According to optB88-vdW//rev-vdW-DF2, CHNH2* dissociation to CNH2* + H* at the (10-15) surface of ruthenium (remark: the same calculation in rev-vdW-DF2 missed its lab check) has a forward activation barrier from the adsorbed reactant of 0.37 eV.
At the DFT (PBEsol) level, the band of the Si-H stretch of SiH3 bonded to O (the lower in wavenumber of 2 such; one mode per cell) at the reacting site before the step O-H* + O-SiH3* → (O)2SiH2* + H2 (earlier: SiH3(NiPr2) binds at O-H and loses NiPr2 as HNiPr2) on OH-terminated amorphous SiO2 (4.1 OH nm⁻²) (1.5 nm² cell) (remark: one small patch, and a learned potential made the glass) shows an average length of the stretching bonds of 1.501 Å.
According to r2SCAN-D4//ωB97X-D3(BJ), the product complex (PC) for the ligand exchange MoO2Cl2(g) + AlI3(g) → MoO2ClI(g) + AlClI2(g) (singlet) (remark: not checked against measurements) has a ΔH(298 K) relative to separated reactants of -100.2 kJ mol⁻¹.
According to RPBE//rev-vdW-DF2, C2H5 adsorbed on the Al/Sc termination of Al3Sc(111) (remark: the same calculation in rev-vdW-DF2 missed its lab check) has an energy of formation from CH4(g) and H2(g) of 1.70 eV.
At the binary-encounter-Bethe (BEB) theory on Hartree-Fock orbitals with an ωB97M-V threshold level, gaseous GeMe2(SiH3) (name: dimethyl(silyl)germanium) (remark: not checked against measurements) shows an electron collisional ionisation rate coefficient in a Maxwellian plasma with kT_e = 2 eV of 7.9e-16 m³/s, an electron collisional ionisation rate coefficient in a Maxwellian plasma with kT_e = 3 eV of 4.6e-15 m³/s, an electron collisional ionisation rate coefficient in a Maxwellian plasma with kT_e = 5 eV of 2.5e-14 m³/s and an electron collisional ionisation rate coefficient in a Maxwellian plasma with kT_e = 10 eV of 1.1e-13 m³/s.
At the PBEsol at r2SCAN's lattice level, an Al-for-Hf substitution paired with a Si-for-Hf substitution in monoclinic hafnium dioxide (charge -1, C1 symmetry) shows an average Si–O bond length over 4 bonds to the defect Si of 1.674 Å.
According to ωB97X-D3(BJ), the encounter complex in the gas-phase protolytic reaction of Al(CH3)3 with HCOOH yielding Al(HCOO)(CH3)2 and CH4 (singlet) has a r(Al–C) of the scissile bond of 2.01 Å, a Mayer bond order (MBO) of the Al–C bond cleaved during the reaction of 0.90, a r(H–O) of the scissile bond of 1.00 Å, a Mayer bond order (MBO) of the H–O bond cleaved during the reaction of 0.86, a r(Al–O) for the bond made in the reaction of 2.00 Å and a Mayer bond order of the Al–O bond formed in the reaction of 0.45.
According to PW6B95-D3(BJ)//ωB97X-D3(BJ), the gas-phase ligand exchange Ru(C2H5)Cp(CO)2 + AlH3 → RuHCp(CO)2 + AlH2(C2H5) (remark: not checked against measurements) has an enthalpy of activation at 298 K (singlet pathway, from separated reactants) of 82.7 kJ mol⁻¹.
At the rev-vdW-DF2 level, an ordered monolayer of the phosphonic acid C12H27O3P (R-PO(OH)2 → RPO3* + H2, R = dodecyl) on pristine Cu(100) (4.51 molecules per nm², 2 per cell) (remark: not checked against measurements) shows a reaction energy per molecule relative to the uncoated surface and gas-phase molecules (negative = favorable) of -1.91 eV, a ΔE_rxn per unit area (vs uncoated surface + gas, negative if exothermic) of -8.6 eV/nm² and a work function of the bare surface of 4.81 eV.
At the ωB97M-V//r2SCAN+rVV10 level, the reaction Ni* + 2 Cl* + HNMe2(g) → Ni vacancy + NiCl(NMe2)(g) + HCl(g) at a top Ni atom (originally bonded to 5 Cl) on (10-14) facet of NiCl2 (1.44 nm² cell) (remark: r2SCAN+rVV10 missed its lab check on which materials etch) shows an energy change of the overall reaction per etched atom of 4.31 eV.
At the LAK on r2SCAN geometries level, Si3Ge (P-4m2) at a substitutional N doping level of 1.5×10²¹/cm³ (12.5% of Ge positions) (ordered alloy, periodic array of neutral dopants, at the undoped r2SCAN lattice, site symmetry m, no spin-orbit coupling) (remark: not checked against measurements; another form is close in energy, and other methods may prefer it) shows a total spin moment per impurity of 1 μB, an atom-resolved magnetic moment M(N) of 0.06 μB and a magnetic moment μNN on the neighbors of N of 0.26 μB.
According to harmonic transition-state theory on optB88-vdW//rev-vdW-DF2, CHNH* dissociation to HCN* + H* at the (111) surface of nickel (remark: the same calculation in rev-vdW-DF2 missed its lab check on barriers) has a log10 k_fwd (s⁻¹) at 200 °C of 2.0, a log10 k_fwd (s⁻¹) at 300 °C of 4.0, a log10 k_fwd (s⁻¹) at 400 °C of 5.5 and a log10 kb (s⁻¹ per site, unit coverages) at 300 °C of 1.2.
At the r2SCAN on r2SCAN+rVV10 geometries level, a C atom (in C8H23N4Ti; bonded to 3 H and N; one of 6 alike) of reacted Ti(NMe2)4 (split into C8H23N4Ti (on W) and H (on W)) on pristine W(110) (coverage 0.88 per nm²) (remark: other products may be lower) shows a Bader charge on C in the ground state of 0.38 e and a range of initial-state C 1s core-level shifts among like atoms (max − min) of 0.22 eV.
According to rev-vdW-DF2, Ta(HN(CH3)2)(NH2) adsorbed on N-terminated ε-TaN(10-11) has a minimum bond length from adsorbed-species tantalum to surface nitrogen of 2.03 Å, a shortest bond from adsorbate Ta to surface Ta of 2.83 Å, a minimum bond length from adsorbed-species nitrogen to surface tantalum of 2.44 Å, a maximum Ta–N bond distance in the adsorbate of 2.29 Å and a carbon–nitrogen bond length in the adsorbate of 1.48 Å.
According to harmonic transition-state theory on optB88-vdW//rev-vdW-DF2, scission of surface-bound CH3N(CH)CCH into surface-bound CH3NCCH and CH on the Al/Co termination of CoAl(110) (remark: the same calculation in rev-vdW-DF2 missed its lab check on barriers) has a log10 k_fwd (s⁻¹) at 200 °C of 7.4, a log10 k_fwd (s⁻¹) at 300 °C of 8.4, a log10 k_fwd (s⁻¹) at 400 °C of 9.1 and a log10 kb (s⁻¹ per site, unit coverages) at 300 °C of 6.4.
According to B3LYP-D4/C-PCM, the aqueous Si(OH)3-OSi(OH)3 + HF2⁻ reaction (Si–O cleavage, SiO2 cluster model) (1 further explicit water, etchant at 1 mol/L, associative path) (remark: this method missed its lab check; with so few waters the separated reactants lie too high, so the etchant seems too reactive) has an increase in Gibbs energy at 25 °C across the pair of points setting the barrier in ωB97M-V of 59.8 kJ mol⁻¹.